Calculated properties

Compound & Space group & System & Theory & Remark & Result & lab value \\
\hline
Ba$_{3}$Ti$_{2}$SnO$_{9}$ & P4/mmm, No. 123 & 4 GPa & r2SCAN & - & cell volume per atom 13.0 Å3/atom & - \\
ordered ZnSe$_{0.5}$Te$_{0.5}$ & P$\bar{4}$m2, No. 115 & +1% uniaxial deformation along [110] & Stillinger-Weber (force field) & - & elastic strain energy 0.516 meV/atom; applied uniaxial stress (σ > 0 for tension) 0.652 GPa & - \\
GaB$_{3}$N$_{2}$Sb$_{2}$ & Pmm2, No. 25 & - & HSEsol & - & calculated E$_{g}$ 0.00 eV & - \\
Ge$_{3}$C & P6$_{3}$mc, No. 186 & (0001) biaxial strain, ε = +1.5% & GFN1-xTB (tight binding) & - & cell volume per atom 19.0 Å3/atom & - \\
Ti6BSi2 & P-62m & +1.5% shear strain between [1-100] and [0001] & r2SCAN & - & density of states at the Fermi energy 0.525 states/eV per atom; elastic strain energy 1.306 meV/atom; shearing stress 1.917 GPa & - \\
ordered Sn$_{0.4}$Si$_{0.6}$ & Cm, No. 8 & (001) biaxial strain, ε = -1% & SevenNet-0 (machine-learned potential) & - & cell volume per atom 25.7 Å3/atom & - \\
MoSe$_{2}$ & - & 2D slab, in-plane uniaxial ε = +2.4%, ⊥ shortest lattice translation & PBEsol & - & electron affinity χ 3.93 eV & - \\
AlB$_{3}$P$_{4}$ & Pmm2, No. 25 & - & PBE & doubtful: it includes the strain energy of another functional's geometry & E$_{form}$ 0.07 eV atom⁻¹ & - \\
Rb$_{3}$NbS$_{4}$ & I$\bar{4}$2m, No. 121 & - & MACE-MPA-0+D3(BJ) (machine-learned potential) & - & E$_{form}$ -1.18 eV atom⁻¹ & - \\
W3MoSe6Te2 & P3m1 & - & HSE06 & - & calculated E$_{g}$^dir 1.544 eV & - \\
K$_{2}$Se$_{3}$ & Pnma, No. 62 & - & LDA & - & E$_{form}$ -0.83 eV atom⁻¹ & - \\
TlGa$_{2}$AlP$_{4}$ & Pm, No. 6 & - & PET-OMat-S (machine-learned potential) & without LO-TO splitting & highest-frequency Γ mode without LO–TO splitting 398 cm-1 & - \\
SnS & - & 2D slab & HSE06@PBE & - & ionization potential (IP) 4.95 eV & - \\
Si$_{4}$GeC$_{3}$ & P$\bar{4}$3m, No. 215 & +0.5% uniaxial deformation along [111] & LAK & doubtful & mean density of states in a window of roughly ±0.2 eV centred on E$_{F}$ 0.083 states/eV per atom & - \\
Ba10InAl10Sn & Pmm2 & - & r2SCAN & - & cell volume per atom 32.9 Å3/atom & - \\
SiC & P3m1, No. 156 & - & PBE+D3(BJ) & - & E$_{form}$ -0.29 eV atom⁻¹ & SiC (phase not stated): formation enthalpy = -15 kcal/mol (298 K) \\